Simulation summary

[DFT-PBE] ZrTiSi4 (Pm): lattice constant a = 3.623 Å, lattice constant b = 3.626 Å, lattice constant c = 7.346 Å, density = 4.464 g/cm³, mean distance to the nearest neighbour = 2.543 Å, mean distance from Ti to its 10 nearest neighbours = 2.688 Å
[DFT-PBE] monoclinic HfO2(001) surface (P21/c), slab thickness = 5.2 Å: ionization potential = 7.19 eV
[MACE-MPA-0 (machine-learned potential)] SrPbNb2O6 (Fm-3m): volume = 13.8 Å³ per atom
[PBE+D3(BJ)] Pt2SSe3 (P3m1), antimony dopant on a selenium site (site 1 of 3), sublattice concentration 1/12: substitution energy = 0.27 eV